When FeAl2 in Fddd is calculated with HSE06, the calculated widest gap near the Fermi level is 0.790 eV and the calculated gap between filled and empty levels is 0.790 eV. When a 2D form of CuAsF5 in #15 (2L) is calculated with HLE16 (remark: not the ground state), the largest spin moment on one atom is 0.000 μB. When a neutral Cu-on-Pt antisite (Cu_Pt) (6-fold site) in Ca3Pt7Cu2 in #12 (relative to the pure elements, supercell of 36 atoms) is calculated with r²SCAN, the formation energy is 0.66 eV. When Mg3ZnSi4N8 in #5 is calculated with G0W0+BSE, the refractive index at 589 nm with excitons is 2.202. When a neutral Zn interstitial in La2PdZn4Ga3 in P-4m2 (30-atom cell, from the pure elements) is calculated with r²SCAN, the formation energy is 1.13 eV. We ran HSE06 on In substituting for Ga in AgGaSTe in Cc (1 in 8) and found that its calculated widest gap near the Fermi level is 1.508 eV and its calculated gap between filled and empty levels is 1.508 eV. When La4Te2SeS5 in #1 is calculated with r²SCAN, the energy of mixing from La4Se3S5 and La4Te3S5 in the P1 structure is 15.71 meV/atom. We ran PBEsol on a (100)-oriented Ti3Al surface in #139 (film thickness 7.9 Å) and found that its surface energy is 2.01 J/m². We ran r²SCAN on a (100)-oriented In2Te surface in #63 (film thickness 4.3 Å) (remark: doubtful) and found that its density of states within about 0.2 eV of the Fermi level is 0.305 states/eV per atom. We ran PET-OMat-S+D3(BJ) (machine-learned potential) on CsLi2BiBr6 in R-3 and found that its shear modulus (Hill average) is 6.38 GPa, its Young's modulus (Hill average) is 16.49 GPa, its elastic constant C11 is 27.67 GPa, its elastic constant C12 is 9.40 GPa, its elastic constant C13 is 6.68 GPa and its elastic constant C33 is 20.05 GPa. When Hf4Ir3Cu in #139 is calculated with r2SCAN-L, the formation energy is -0.80 eV per atom. We ran r2SCAN+rVV10 on the (010) surface of Hf2MoPtSi2 in Pmn21 (13.4 Å film) and found that its work function is 4.80 eV.